Computed values

[r2SCAN on r2SCAN+rVV10 geometries] α-cristobalite SiO2(101) with 4.9 single silanols per nm², O atom (in Cl4HMoO; bonded to H and Mo; donating an H bond to O) of the adsorbed product of the step O-H* + MoOCl4 → O-MoCl4(OH)*, coverage 0.61 per nm² (remark: the product may have lower forms): atoms-in-molecules (AIM) charge on O in the ground state = -1.05 e, Bader charge on O in the core-hole state, including the charge of the hole = -0.76 e, adsorbate's uptake of Bader electrons in response to core ionisation (overstates the charge transfer) = 0.20
[PBEsol ΔSCF on r2SCAN+rVV10 geometries] bare amorphous InGaZnO4, surface In atom (bonded to 4 O, and to N of the adsorbate; 1.1 Å below the adsorbate-free surface's top heavy atom) beside intact adsorbed Hf(NMe2)4, coverage 0.86 per nm² (remark: its lab check passed, but had no case like this; one small patch, and a learned potential made the glass; partly dissociated, with a bond stretched by over 18%): ΔEB(In 3d5/2) relative to the substrate line = -0.17 eV
[RPBE] gold (Fm3̄m), Ir solute–vacancy exchange jump into a neighboring Au site, 2.92 Å jump with fractional vector 0, 0.5, 0.5 (remark: not checked against measurements; may depend on the cell's size): migration barrier = 1.21 eV
[HSE06//r2SCAN+rVV10] amorphous HfO₂ surface with an initial OH density of 6.7 nm⁻², after uptake of 0.8 HCl nm⁻², reaction HCl(g) → HCl(surface, split or whole), 1.20 nm² cell (remark: not checked against measurements; a rebuilt layer, which a real surface needn't reach; one patch of a glass that a learned potential made): cumulative average reaction energy up to this coverage, starting from zero = -1.24 eV